Relaxed structures from a DFT study of Br on As's site in GaAlAs2 (P-4m2)

They can include metastable forms and reference structures, such as a clean host or a free molecule. Learned potentials proposed many of the starting structures, and made any amorphous part.

A periodic cell (Al24As47BrGa24, charge -2), relaxed in r2SCAN:
96
Lattice="8.0284 0 -11.3381 4.0142 12.0426 -5.6691 8.0284 4.0142 11.3381" pbc="T T T"
Al 10.043 6.046 -14.16
As 13.981 12.248 -12.951
As 10.015 8.048 -12.74
As 9.923 11.957 -12.624
Ga 12.066 12.074 -11.4
Ga 12.044 8.048 -11.343
Ga 8.014 8.077 -11.303
Ga 7.944 11.977 -11.215
Ga 8.639 3.893 -10.796
As 12.012 6.037 -9.92
As 8.033 6.11 -9.878
As 12.033 10.072 -9.938
As 16.048 14.03 -9.919
As 7.924 10.009 -9.802
Br 7.525 1.212 -9.731
Al 9.799 2.37 -8.883
Al 6.027 6.041 -8.508
Al 10.015 6.127 -8.457
Al 10.016 10.083 -8.515
Al 14.04 10.053 -8.516
As 6.025 4.013 -7.101
As 10.016 4.082 -7.096
As 10.075 8.116 -7.051
As 14.057 8.058 -7.077
As 10.092 12.065 -7.067
As 14.059 12.054 -7.086
As 6.015 7.999 -7.049
As 6.084 12.151 -7.03
Ga 8.033 4.041 -5.659
Ga 8.036 8.056 -5.671
Ga 16.055 12.033 -5.654
Ga 8.073 12.094 -5.671
Ga 12.016 4.018 -5.643
Ga 4.016 7.92 -5.619
Ga 12.063 8.063 -5.625
Ga 12.085 12.029 -5.624
As 8.022 2.019 -4.258
As 8.025 10.069 -4.251
As 4.008 1.996 -4.233
As 4.019 5.932 -4.226
As 12.068 6.049 -4.223
As 8.046 6.054 -4.239
As 3.992 9.911 -4.21
As 12.105 10.033 -4.157
As 16.053 10.037 -4.211
As 12.024 14.058 -4.221
As 16.034 14.054 -4.235
Al 2.025 2.039 -2.804
Al 6.029 2.023 -2.827
Al 10.03 2.018 -2.843
Al 10.055 6.043 -2.818
Al 6.036 6.058 -2.835
Al 10.031 10.037 -2.834
Al 5.995 10.108 -2.847
Al 14.034 14.041 -2.809
Al 18.049 14.047 -2.826
Al 14.057 6.095 -2.741
Al 14.117 9.931 -2.686
As 6.075 4.049 -1.435
As 10.016 4.021 -1.416
As 2.06 4.062 -1.446
As 13.941 4.052 -1.438
As 10.078 8.042 -1.391
As 6.036 8.08 -1.429
As 9.995 12.048 -1.432
As 14.05 12.029 -1.405
As 14.307 7.977 -1.171
Ga 4.068 4.032 -0.053
Ga 7.914 12.101 -0.098
Ga 8.036 4.018 0.018
Ga 12.009 4.023 0.014
Ga 8.04 8.04 0.006
Ga 12.148 8.038 0
Ga 12.019 12.062 -0.019
As 3.998 2.057 1.412
As 7.993 6.032 1.441
As 11.953 6.032 1.446
As 7.999 10.084 1.377
As 12.033 10.054 1.425
As 12.011 14.055 1.391
Al 5.977 6.052 2.839
Al 10.004 10.061 2.819
Al 5.982 2.03 2.852
Al 9.978 6.021 2.87
Al 10.046 14.066 2.867
Al 13.785 5.924 3.029
Al 13.895 14.098 2.981
As 10.009 8.046 4.249
As 5.985 4.048 4.253
As 10.009 4.01 4.278
As 10.03 12.027 4.272
Ga 12.015 14.868 4.828
Ga 7.99 4.023 5.676
Ga 8.029 8.029 5.712
Ga 12.034 7.981 5.662
As 8.023 6.019 7.13

A periodic cell (Al24As47BrGa24, charge -1, atomic moments summing to 0.5 μB), relaxed in r2SCAN:
96
Lattice="8.0284 0 -11.3381 4.0142 12.0426 -5.6691 8.0284 4.0142 11.3381" pbc="T T T"
As 10.022 8.029 -12.769
As 10.008 11.977 -12.701
As 14.077 11.974 -12.703
Ga 12.036 8.032 -11.36
Ga 8.029 8.062 -11.331
Ga 7.999 11.997 -11.289
Ga 12.044 12.03 -11.312
As 12.047 6.028 -9.927
As 8.03 6.053 -9.941
As 7.97 10.02 -9.871
As 12.041 10.02 -9.905
As 16.107 14.033 -9.889
Br 8.036 1.588 -9.597
Al 6.042 6.05 -8.528
Al 10.026 6.033 -8.534
Al 10.008 10.032 -8.518
Al 14.059 10.034 -8.501
Al 14.079 14.051 -8.511
Al 5.917 1.963 -8.342
Al 10.147 1.96 -8.342
As 6.047 4.04 -7.098
As 10.029 4.033 -7.084
As 6.015 8.019 -7.082
As 10.033 8.026 -7.104
As 14.06 8.03 -7.088
As 10.059 12.04 -7.102
As 14.066 12.047 -7.097
As 6.106 12.141 -7.076
Ga 4.027 3.984 -5.678
Ga 12.053 3.99 -5.653
Ga 8.022 8.016 -5.688
Ga 12.035 8.03 -5.689
Ga 8.063 12.048 -5.676
Ga 12.052 12.047 -5.693
Ga 16.076 12.032 -5.684
Ga 8.033 4.015 -5.642
Ga 4.026 7.972 -5.623
As 4.024 1.996 -4.27
As 12.032 6.026 -4.275
As 8.032 10.028 -4.262
As 12.035 10.047 -4.276
As 16.061 10.036 -4.252
As 16.054 14.053 -4.265
As 8.037 2.004 -4.234
As 4.03 5.96 -4.246
As 8.034 6.025 -4.232
As 4.018 9.988 -4.215
As 12.028 14.04 -4.243
Al 2.031 2.029 -2.851
Al 2.021 6.028 -2.85
Al 14.028 6.044 -2.857
Al 6.021 10.005 -2.851
Al 14.04 10.061 -2.867
Al 18.068 14.032 -2.855
Al 6.012 2.003 -2.837
Al 6.019 5.996 -2.824
Al 10.048 6.019 -2.827
Al 10.035 10.026 -2.85
Al 14.052 14.051 -2.846
As 2.012 4.039 -1.462
As 14.024 8.067 -1.485
As 6.008 3.997 -1.404
As 10.011 4.011 -1.417
As 13.97 4.113 -1.41
As 6.033 8.011 -1.419
As 10.049 8.028 -1.415
As 10.026 12.028 -1.434
As 14.064 12.048 -1.438
Ga 16.04 8.074 -0.063
Ga 3.982 4.025 -0.013
Ga 8.014 3.999 0.004
Ga 12.017 4.031 -0.003
Ga 8.037 8.01 0.002
Ga 12.072 8.062 -0.011
Ga 8.056 12.027 0.041
Ga 12.049 12.063 -0.036
As 3.986 2.012 1.427
As 8.047 6.008 1.43
As 12.082 6.044 1.424
As 8.045 10.009 1.434
As 12.046 10.06 1.416
As 12.046 14.059 1.37
Al 6.004 2.009 2.843
Al 6.025 6.03 2.828
Al 10.065 6.025 2.839
Al 10.046 10.045 2.849
Al 10.125 14.108 2.904
Al 13.96 14.103 2.915
As 6.016 4.026 4.238
As 10.048 4.015 4.235
As 10.048 8.028 4.245
As 10.054 12.044 4.258
Ga 12.046 14.916 4.817
Ga 8.033 4.016 5.643
Ga 8.041 8.024 5.676
As 8.031 6.016 7.09

A periodic cell (Al24As47BrGa24, charge +1, atomic moments summing to 0.4 μB), relaxed in r2SCAN:
96
Lattice="8.0284 0 -11.3381 4.0142 12.0426 -5.6691 8.0284 4.0142 11.3381" pbc="T T T"
As 10.04 8.03 -12.775
As 14.038 12.019 -12.751
As 10.045 12.015 -12.748
Ga 12.045 8.037 -11.352
Ga 12.044 12.047 -11.31
As 12.059 6.035 -9.918
As 8.028 6.07 -9.882
As 8.029 10.025 -9.922
As 12.048 10.032 -9.918
As 16.058 14.036 -9.922
Br 8.029 2.033 -9.811
Al 10.066 6.031 -8.505
Al 10.037 10.038 -8.515
Al 14.054 10.039 -8.505
Al 14.062 14.05 -8.497
Al 10.163 2.015 -8.376
As 6.036 4.045 -7.074
As 10.034 4.042 -7.065
As 6.019 8.039 -7.086
As 10.032 8.035 -7.101
As 14.05 8.034 -7.093
As 10.049 12.04 -7.095
As 14.058 12.044 -7.093
As 6.112 12.069 -7.122
Ga 12.064 4.009 -5.651
Ga 4.014 7.978 -5.653
Ga 8.029 8.019 -5.681
Ga 12.039 8.029 -5.686
Ga 8.067 12.032 -5.656
Ga 12.053 12.042 -5.679
Ga 16.066 12.037 -5.685
Ga 8.033 4.019 -5.632
As 4.017 1.995 -4.258
As 12.041 6.032 -4.258
As 8.041 10.025 -4.253
As 12.039 10.034 -4.262
As 16.057 10.037 -4.253
As 12.034 14.044 -4.253
As 16.038 14.043 -4.255
As 8.033 2.01 -4.232
As 4.028 5.976 -4.242
As 8.032 6.03 -4.234
As 4.02 9.971 -4.205
Al 14.057 6.026 -2.872
Al 14.043 10.054 -2.86
Al 18.045 14.041 -2.856
Al 6.014 2.004 -2.832
Al 6.025 6.012 -2.823
Al 10.046 6.021 -2.829
Al 6.043 10.021 -2.842
Al 10.045 10.031 -2.837
Al 14.037 14.051 -2.838
As 13.966 4.048 -1.453
As 2.042 4.009 -1.446
As 6.016 4.006 -1.416
As 10.023 4.016 -1.418
As 6.029 8.026 -1.42
As 10.038 8.027 -1.421
As 14.011 8.029 -1.444
As 10.031 12.041 -1.433
As 14.053 12.042 -1.431
Ga 16.056 8.355 -0.215
Ga 4.029 4.034 0.016
Ga 8.021 4.007 0.001
Ga 12.011 4.008 0.012
Ga 8.032 8.021 0.004
Ga 12.023 8.06 0.016
Ga 8.037 12.039 -0.001
Ga 12.04 12.063 -0.019
Ga 16.065 12.07 -0.025
Ga 16.042 16.041 0.003
As 4.006 2.012 1.417
As 8.042 6.015 1.419
As 12.059 6.033 1.411
As 8.025 10.033 1.415
As 12.035 10.062 1.42
As 12.04 14.056 1.409
Al 6.022 2.011 2.841
Al 6.039 6.03 2.835
Al 10.044 6.029 2.837
Al 10.026 10.045 2.835
Al 14.025 10.056 2.838
Al 10.042 14.059 2.836
Al 14.041 14.058 2.829
Al 13.923 6.026 2.965
As 6.02 4.023 4.241
As 10.04 4.019 4.236
As 10.038 8.034 4.243
As 10.046 12.046 4.247
Ga 12.045 15.265 5.089
Ga 8.03 4.006 5.649
Ga 8.027 8.039 5.659
Ga 12.033 8.007 5.669
As 8.028 6.022 7.064
Al 10.028 6.018 8.465
Al 10.041 10.048 8.478

A periodic cell (Al12As23BrGa12), relaxed in r2SCAN with forces of up to 0.11 eV/Å left:
48
Lattice="-4.0142 -8.0284 -5.6691 4.0142 -8.0284 5.6691 -8.0284 4.0142 5.6691" pbc="T T T"
Br -4.468 -6.668 -4.023
Al -1.972 -10.045 -2.726
Al -6.4 -6.116 -2.609
As -2.059 -7.833 -1.6
As -6.042 -4.019 -1.444
As -2.06 -3.937 -1.442
As -1.79 -12.045 -1.257
As -6.122 -8.121 -1.307
Ga -3.928 -12.032 -0.062
Ga -0.082 -7.966 -0.101
Ga -3.981 -8.005 -0.049
Ga -0.046 -4.081 -0.008
Ga -8.047 -4.036 0.011
Ga -4.031 -4.029 -0.005
As -4.017 -10.033 1.375
As -0.036 -9.938 1.364
As -8.055 -6.03 1.429
As -4.011 -6.017 1.4
As 0.009 -6.042 1.417
As -8.016 -1.996 1.358
As -4.044 -2.026 1.417
As 0.004 -2.139 1.492
Al -10.16 -1.642 2.493
Al -6.025 -10.015 2.79
Al -2.015 -10.04 2.781
Al 1.93 -9.959 2.797
Al -6.019 -5.998 2.797
Al -2 -6.014 2.807
Al -6.048 -2.005 2.832
Al -2.058 -2.037 2.849
Al 2.003 -5.925 2.896
As -6.025 -12.043 4.216
As -5.932 -8.007 4.155
As -1.945 -8.035 4.192
As 1.957 -8.002 4.235
As -6.042 -4.008 4.221
As -6.06 -0.004 4.246
As -1.999 -4.038 4.251
Ga -8.069 3.556 5.442
Ga -3.938 -8.043 5.572
Ga -0.012 -8.055 5.692
Ga -4.032 -4.038 5.657
Ga -4.099 -0.058 5.756
Ga -7.282 -8.108 6.218
As -4.077 -6.053 7.055
As -0.103 -6.019 7.058
As -4.058 -2.068 7.124
Al -2.088 -6.043 8.474

A periodic cell (Al12As23BrGa12, charge -1, atomic moments summing to 0.4 μB), relaxed in r2SCAN with forces of up to 0.20 eV/Å left:
48
Lattice="-4.0142 -8.0284 -5.6691 4.0142 -8.0284 5.6691 -8.0284 4.0142 5.6691" pbc="T T T"
Al -2.206 -6.349 -3.116
Al -2.085 -10.16 -2.792
Al -6.3 -5.948 -2.645
As -2.067 -4.206 -1.566
As -2.1 -12.143 -1.404
As -2.084 -8.112 -1.398
As -6.046 -8.038 -1.416
As -6.037 -3.95 -1.326
Ga -0.102 -4.085 -0.061
Ga -4.046 -8.021 0.043
Ga -0.064 -7.959 0.038
Ga -8.036 -3.997 0.01
Ga -3.958 -4.038 -0.008
Ga -11.336 -3.932 0.643
As -4.046 -10.04 1.444
As -8.094 -6.026 1.433
As -4.059 -6.011 1.45
As -0.046 -2.131 1.417
As -8.069 -2.009 1.428
As -4.035 -2.024 1.415
As 0 -9.907 1.522
As -0.034 -5.992 1.461
Br -0.433 -13.341 1.581
Al -6.053 -10.07 2.849
Al -6.05 -2.029 2.83
Al -2.03 -2.028 2.831
Al -2.04 -10.012 2.865
Al 1.984 -6.15 2.905
Al -6.086 -6.037 2.866
Al -2.046 -6.02 2.859
Al 2.005 -10.024 2.962
As -5.986 -12.074 4.216
As -5.967 -8.068 4.238
As -6.073 -0.031 4.243
As -1.999 -8.015 4.281
As -6.079 -4.011 4.264
As -2.064 -4.015 4.276
As 2.217 -8.047 4.433
Ga -8.059 -7.129 5.095
Ga 0.09 -8.054 5.631
Ga -4.002 -8.019 5.707
Ga -4.067 -4.01 5.695
Ga -0.057 -4.024 5.71
Ga -4.072 -0.001 5.679
As -0.09 -6.059 7.095
As -4.076 -6.019 7.114
As -4.055 -2.005 7.114
Al -2.073 -6.053 8.514

A periodic cell (Al12As23BrGa12, charge +1, atomic moments summing to 0.4 μB), relaxed in r2SCAN with forces of up to 0.14 eV/Å left:
48
Lattice="-4.0142 -8.0284 -5.6691 4.0142 -8.0284 5.6691 -8.0284 4.0142 5.6691" pbc="T T T"
Al -6.202 -6.017 -2.642
As -2.05 -12.045 -1.447
As -6.024 -8.065 -1.377
As -2.013 -8.066 -1.379
As -6.024 -3.985 -1.358
As -2.015 -3.981 -1.375
Ga -4.021 -12.024 0.03
Ga -4.016 -8.03 0.048
Ga 0.011 -8.021 0.04
Ga -8.05 -4.029 0.039
Ga 0.006 -4.045 0.033
Ga -4.009 -4.019 0.058
As -8.031 -6.039 1.425
As -0.016 -6.033 1.442
As -0.011 -2.05 1.439
As -8.055 -2.008 1.435
As -4.02 -10.036 1.451
As -0.008 -10.022 1.457
As -4.01 -6.028 1.452
As -4.03 -2.013 1.453
Br -0.011 -13.991 1.611
Al -6.043 -10.051 2.836
Al -10.034 -6.017 2.822
Al -6.027 -6.016 2.84
Al 2.001 -6.041 2.831
Al -2.023 -10.036 2.864
Al -2.007 -6.027 2.869
Al -6.04 -2.018 2.866
Al -2.02 -2.021 2.85
Al -9.892 -2.004 3.019
As -5.996 -12.069 4.221
As 1.976 -8.056 4.222
As -5.993 -8.035 4.231
As -2.004 -8.037 4.272
As -6.035 -4.028 4.263
As -2.003 -4.017 4.267
As -6.036 -0.006 4.256
Ga -8.038 -7.726 5.475
Ga -8.027 3.748 5.512
Ga 0.006 -8.063 5.69
Ga -4.007 -8.024 5.691
Ga -4.017 -4.021 5.672
Ga -4.04 -0.022 5.687
As -4.006 -6.024 7.086
As 0.017 -6.034 7.08
As -4.027 -2.026 7.1
Al -6.002 -6.038 8.492
Al -1.998 -6.047 8.497

A periodic cell (Al12As23BrGa12, charge +2), relaxed in HSE06:
48
Lattice="-4.0142 -8.0284 -5.6691 4.0142 -8.0284 5.6691 -8.0284 4.0142 5.6691" pbc="T T T"
Al -6.193 -6.023 -2.688
As -2.052 -12.048 -1.45
As -6.002 -8.056 -1.406
As -2.018 -8.058 -1.404
As -6.011 -3.988 -1.404
As -2.016 -3.982 -1.407
Ga -4.037 -12.01 0.012
Ga -4.013 -8.014 0.034
Ga -8.02 -4.038 0.029
Ga -4.012 -4.026 0.03
As -4.023 -10.026 1.432
As -8.011 -6.04 1.42
As -4 -6.018 1.435
As 0.002 -6.026 1.433
As -8.03 -2.005 1.398
As -4.031 -2.023 1.432
Br -0.003 -14.044 1.507
As -0.003 -9.999 1.455
As -0.009 -2.045 1.45
Al -6.047 -10.033 2.805
Al -2.033 -10.024 2.843
Al -10.012 -6.013 2.81
Al -6.006 -6.007 2.827
Al -2 -6.02 2.847
Al -6.03 -2.012 2.845
Al -2.038 -2.017 2.839
Al -9.861 -2.007 2.981
As -5.974 -12.038 4.219
As -5.973 -8.038 4.226
As -2.002 -8.027 4.248
As 1.956 -8.022 4.218
As -6.021 -4.018 4.241
As -2.004 -4.013 4.242
As -6.022 0 4.235
Ga -8.026 -7.7 5.438
Ga -8.03 3.683 5.432
Ga -0.02 -8.064 5.688
Ga -3.99 -8.004 5.685
Ga -8.01 -3.989 5.666
Ga -4.012 -4.014 5.652
Ga -8.011 -0.031 5.668
Ga -4.024 -0.001 5.66
As -3.988 -6.006 7.083
As 0.017 -6.021 7.051
As -4.011 -2.008 7.058
Al -5.988 -6.027 8.476
Al -1.982 -6.039 8.487
Al -5.994 -2.006 8.466

A periodic cell (Al12As23BrGa12, charge +1, net moment 1 μB), relaxed in HSE06:
48
Lattice="-4.0142 -8.0284 -5.6691 4.0142 -8.0284 5.6691 -8.0284 4.0142 5.6691" pbc="T T T"
Al -6.157 -6.015 -2.711
As -2.051 -12.056 -1.466
As -2.007 -8.051 -1.421
As -6.007 -8.05 -1.414
As -6.011 -3.987 -1.398
As -1.998 -3.987 -1.396
Ga -4.004 -8.015 0.012
Ga 0.014 -4.06 0.035
Ga -8.019 -4.02 0.028
Ga -4 -4.024 0.022
As -4.003 -10.025 1.409
As -0.012 -6.069 1.425
As -8.017 -6.036 1.413
As -4.003 -6.022 1.431
As -8.048 -1.993 1.413
As -4.031 -2.023 1.431
Br -0.006 -14.025 1.533
As 0.023 -10.04 1.457
As -0.015 -2.064 1.464
Al -6.028 -10.024 2.787
Al -2.015 -10.033 2.833
Al -10.025 -6.017 2.804
Al -6.014 -6.009 2.824
Al -6.035 -1.997 2.846
Al -2.029 -2.02 2.839
Al -2.003 -6.036 2.851
Al -9.918 -1.992 2.962
As -5.938 -11.993 4.203
As -5.983 -8.039 4.219
As 1.93 -8.001 4.211
As -6.028 -4.014 4.232
As -2.007 -4.021 4.239
As -6.034 0.009 4.242
As -2.013 -8.042 4.254
Ga -8.019 3.191 5.064
Ga -8.037 -7.746 5.454
Ga -4.015 -4.027 5.643
Ga -0.017 -8.056 5.685
Ga -4.001 -7.999 5.683
Ga -8.014 -4.033 5.674
Ga -0.016 -4.002 5.675
Ga -4.029 -0.006 5.653
As -3.979 -6.001 7.084
As 0.015 -6.032 7.063
As -4.012 -2.016 7.056
Al -5.959 -6.006 8.515
Al -1.99 -6.001 8.52
Al -6.01 -2.018 8.458

A periodic cell (Al12As23BrGa12), relaxed in HSE06:
48
Lattice="-4.0142 -8.0284 -5.6691 4.0142 -8.0284 5.6691 -8.0284 4.0142 5.6691" pbc="T T T"
Al -6.159 -6.013 -2.726
As -2.048 -12.055 -1.463
As -1.993 -8.061 -1.427
As -6.013 -8.046 -1.416
As -5.996 -3.987 -1.404
As -1.989 -4.012 -1.392
Ga -4.027 -12.041 0.019
Ga 0.019 -8.079 0.025
Ga -3.997 -8.006 -0.005
Ga -8.02 -3.994 0.003
Ga -3.988 -4.015 0.017
Ga 0.011 -4.079 0.064
As -3.983 -10.01 1.395
As -0.014 -6.095 1.433
As -8.024 -6.019 1.401
As -4.007 -6.016 1.431
As -8.05 -1.974 1.413
As -4.026 -2.005 1.423
Br -0.016 -14.062 1.533
As 0.087 -10.054 1.502
As -0.022 -2.052 1.455
Al -6.007 -10.025 2.78
Al -1.988 -10.034 2.82
Al -10.047 -6.03 2.793
Al -6.025 -5.994 2.819
Al -6.03 -1.979 2.841
Al -2.012 -2.021 2.828
Al -2.006 -6.043 2.857
Al -9.931 -2.002 2.955
As -6.003 -8.03 4.197
As -6.037 -3.997 4.226
As -2 -4.017 4.233
As -6.039 0.014 4.249
As -5.962 -11.906 4.262
As -2.028 -8.052 4.253
As 1.938 -7.939 4.288
Ga -8.014 2.865 4.826
Ga -8.041 -7.723 5.463
Ga -4.013 -4.018 5.622
Ga -4.023 -7.989 5.661
Ga -0.029 -8.017 5.684
Ga -4.035 -0.01 5.659
As -3.972 -5.988 7.045
As -0.039 -6.022 7.11
As -4.014 -2.02 7.065
Al -6.022 -2.036 8.479
Al -5.855 -5.96 8.608
Al -2.07 -5.936 8.597

A periodic cell (Al12As23BrGa12, charge -1, net moment 1 μB), relaxed in HSE06:
48
Lattice="-4.0142 -8.0284 -5.6691 4.0142 -8.0284 5.6691 -8.0284 4.0142 5.6691" pbc="T T T"
Br -4.058 -6.434 -3.921
Al -6.171 -6.046 -2.671
Al -1.914 -6.035 -2.699
As -1.994 -12.013 -1.467
As -6.047 -8.071 -1.357
As -1.963 -8.062 -1.396
As -5.981 -3.974 -1.416
As -1.969 -3.987 -1.437
Ga -3.971 -12.035 -0.015
Ga 0.031 -8.081 0.047
Ga -3.985 -8.003 0.002
Ga -8.014 -3.975 -0.008
Ga -3.955 -3.991 -0.014
Ga 0.013 -4.049 0.056
As 0.085 -10.075 1.432
As -3.959 -10.016 1.39
As 0.003 -6.065 1.419
As -8.029 -5.992 1.405
As -3.986 -5.983 1.403
As -8.065 -1.954 1.404
As -4.021 -1.996 1.421
As -0.026 -2.012 1.439
Al -5.975 -9.978 2.778
Al -1.942 -10.02 2.793
Al -10.057 -6.016 2.801
Al -6.003 -5.959 2.793
Al -1.989 -6.034 2.843
Al 1.996 -6.004 2.833
Al -6.037 -1.959 2.83
Al -2.005 -2.014 2.835
As -5.985 -7.966 4.137
As -2.005 -8.045 4.249
As -6.034 -3.972 4.221
As -1.987 -4.016 4.236
As -6.027 0.032 4.247
As -5.958 -11.87 4.255
As 1.942 -7.929 4.275
Ga -8.015 2.869 4.791
Ga -7.974 -8.005 5.593
Ga -4.034 -7.974 5.612
Ga -4.007 -4.002 5.619
Ga -0.012 -7.999 5.69
Ga -4.051 -0.016 5.707
As -3.977 -5.981 7.031
As -0.027 -6.002 7.119
As -4.015 -2.027 7.098
Al -5.913 -5.933 8.547
Al -2.077 -5.91 8.594

A periodic cell (Al12As23BrGa12, charge -2), relaxed in HSE06 with forces of up to 0.12 eV/Å left:
48
Lattice="-4.0142 -8.0284 -5.6691 4.0142 -8.0284 5.6691 -8.0284 4.0142 5.6691" pbc="T T T"
Br -4.507 -6.826 -4.023
Al -1.993 -10.072 -2.707
Al -6.32 -6.105 -2.653
As -2.032 -7.827 -1.648
As -5.989 -4.005 -1.451
As -2.017 -3.988 -1.504
As -6.112 -8.097 -1.287
As -1.711 -12.053 -1.222
Ga -3.937 -7.981 -0.088
Ga -0.085 -7.992 -0.099
Ga -3.876 -12.052 -0.041
Ga -0.027 -4.099 0.01
Ga -8.008 -3.964 -0.014
Ga -3.96 -3.987 -0.038
As -3.951 -10 1.338
As 0.02 -9.964 1.357
As 0.037 -6.079 1.425
As -8.06 -5.982 1.436
As -3.974 -5.984 1.381
As -4.002 -1.998 1.42
As -8.02 -1.94 1.381
As 0.03 -2.128 1.507
Al -10.264 -1.669 2.399
Al -5.943 -9.96 2.779
Al -1.959 -10.022 2.773
Al -1.97 -6.01 2.821
Al -5.999 -5.941 2.774
Al -6.019 -1.96 2.826
Al 1.985 -9.905 2.863
Al 2.012 -5.936 2.93
Al -1.991 -2.017 2.858
As -5.951 -7.941 4.129
As -1.951 -8.027 4.215
As -6.03 -3.966 4.219
As -5.971 -11.845 4.275
As 1.972 -7.931 4.298
As -1.964 -4.022 4.263
As -6.03 0.016 4.263
Ga -8.015 2.816 4.852
Ga -3.968 -7.989 5.57
Ga -4.005 -4.016 5.65
Ga 0.005 -7.985 5.706
Ga -4.087 -0.039 5.782
Ga -7.434 -8.172 6.118
As -4.055 -6.007 7.054
As -0.159 -5.987 7.135
As -4.028 -2.052 7.157
Al -2.177 -5.908 8.636

A periodic cell (Al12As23BrGa12, charge +1, net moment 1 μB), relaxed in HSE06:
48
Lattice="-4.0142 -8.0284 -5.6691 4.0142 -8.0284 5.6691 -8.0284 4.0142 5.6691" pbc="T T T"
Br -4.04 -6.32 -3.958
Al -6.205 -6.054 -2.646
As -2.018 -12.013 -1.46
As -6.045 -8.081 -1.358
As -1.989 -8.064 -1.372
As -6.007 -3.982 -1.415
As -2.007 -3.968 -1.43
Ga -3.998 -12.003 -0.022
Ga -4.011 -8.016 0.034
Ga -8.024 -4.021 0.014
Ga -3.997 -4.009 0.009
As -4.006 -10.03 1.426
As 0.003 -10.006 1.414
As -8.021 -6.017 1.413
As -3.998 -5.999 1.416
As -0.001 -6.014 1.417
As -8.053 -1.99 1.393
As -4.031 -2.009 1.426
As -0.003 -2.041 1.442
Al -6.026 -10 2.804
Al -1.997 -10.011 2.822
Al -10.012 -6.006 2.823
Al -6.006 -5.989 2.812
Al -1.999 -6.008 2.836
Al -6.043 -1.996 2.834
Al -2.033 -2.01 2.835
Al -9.874 -2.025 3.002
As -5.984 -12.023 4.206
As -5.972 -7.993 4.178
As -1.995 -8.018 4.241
As 1.957 -8.013 4.209
As -6.026 -3.999 4.233
As -2.002 -4.006 4.243
As -6.024 0.018 4.229
Ga -8.037 3.663 5.419
Ga -4.011 -7.999 5.642
Ga -7.991 -7.908 5.568
Ga -4.016 -4.004 5.648
Ga -0.012 -8.045 5.685
Ga -8 -4.002 5.692
Ga -8.014 -0.019 5.67
Ga -4.05 -0.014 5.697
As -3.996 -6.007 7.068
As 0.03 -6.006 7.055
As -4.025 -2.02 7.09
Al -6.012 -6.009 8.45
Al -1.985 -6.02 8.469
Al -6.022 -1.97 8.486

A periodic cell (Al12As23BrGa12, charge -4), relaxed in HSE06 with forces of up to 0.13 eV/Å left:
48
Lattice="-4.0142 -8.0284 -5.6691 4.0142 -8.0284 5.6691 -8.0284 4.0142 5.6691" pbc="T T T"
Ga -4.676 -7.812 -4.922
Al -5.606 -6.326 -2.81
Al -3.028 -6.012 -2.515
As -2.045 -8.046 -1.484
As -6.033 -4.113 -1.492
As -2.023 -4.011 -1.46
As -2.019 -12.174 -1.425
As -6.063 -8.232 -1.328
Ga -4.028 -3.957 -0.061
Ga -8.047 -3.897 -0.078
Ga -4.004 -8.137 0.015
As -7.996 -5.983 1.318
As -3.989 -6.012 1.324
As -3.995 -10.14 1.442
As 0.005 -10.016 1.392
As -0.009 -6.022 1.404
As 0.07 -2.075 1.437
As -3.917 -2.015 1.439
As -8.056 -2.061 1.554
Al -2.025 -6.089 2.81
Al 1.982 -6.097 2.849
Al -6.004 -5.99 2.764
Al -5.974 -1.989 2.755
Al -5.983 -10.156 2.895
Al -1.967 -10.107 2.851
Al -9.914 -6.108 2.879
Al -1.912 -2.152 2.875
As -5.777 -8.027 4.071
As -1.986 -8.076 4.244
As -6.003 -3.97 4.212
As -6.013 -0.004 4.214
As 2.042 -8.069 4.258
As -2 -4.141 4.293
As -6.191 -12.053 4.395
Ga -7.935 -6.855 4.697
Ga -8.054 -3.991 5.627
Ga -8.033 -0.012 5.645
Ga -3.944 -8.154 5.738
Ga 0.026 -8.015 5.659
Ga -4.031 -4.066 5.692
Ga 0.056 -4.136 5.713
Ga -4.049 -0.048 5.711
Br -7.141 -9.46 6.515
As -3.956 -6.071 7.115
As -4.014 -2.062 7.136
As 0.161 -6.091 7.211
Al -6.019 -6.025 8.473
Al -1.922 -5.932 8.573

A periodic cell (Al12As23BrGa12, charge -3, net moment 1 μB), relaxed in HSE06:
48
Lattice="-4.0142 -8.0284 -5.6691 4.0142 -8.0284 5.6691 -8.0284 4.0142 5.6691" pbc="T T T"
Br -4.763 -6.883 -4.163
Al -1.99 -10.061 -2.698
Al -6.364 -6.093 -2.67
As -2.018 -7.827 -1.634
As -5.967 -4.001 -1.456
As -1.931 -3.975 -1.493
As -1.762 -12.058 -1.254
As -6.104 -8.075 -1.278
Ga -0.082 -8.053 -0.078
Ga -3.927 -7.964 -0.082
Ga -3.907 -3.969 -0.07
Ga -3.901 -12.044 -0.039
Ga 0.005 -4.095 0.04
Ga -7.973 -3.925 0.01
Ga -8.08 -8.054 0.139
As 0.011 -10.068 1.323
As -3.943 -9.988 1.34
As 0.047 -6.101 1.417
As -3.959 -5.957 1.374
As -3.958 -1.984 1.406
As -7.961 -1.913 1.415
As -8.042 -5.961 1.454
As 0.054 -2.121 1.502
Al -10.236 -1.704 2.441
Al -1.937 -10.018 2.765
Al -5.916 -9.935 2.803
Al 1.951 -9.942 2.816
Al -1.957 -6.01 2.817
Al -5.973 -5.941 2.787
Al -5.965 -1.946 2.826
Al 2.007 -5.949 2.923
Al -1.962 -1.988 2.851
As -5.959 -7.924 4.148
As -1.938 -8.026 4.218
As -6.027 -3.956 4.223
As -1.973 -4.007 4.246
As -5.955 -11.805 4.319
As 1.947 -7.974 4.251
As -6.002 0.023 4.279
Ga -8.03 2.826 4.851
Ga -3.966 -7.988 5.568
Ga -4.003 -3.998 5.647
Ga 0.014 -7.95 5.722
Ga -7.55 -8.371 6.088
As -4.064 -5.997 7.04
As -0.241 -5.952 7.159
As -4.008 -2.045 7.178
Al -2.244 -5.88 8.689
